DFT results

At the rMS-RPBEl level, Li4Zn3 (I4/mmm) (remark: doubtful: it includes the strain energy of another functional's geometry) shows a heat of formation of -0.10 eV atom⁻¹.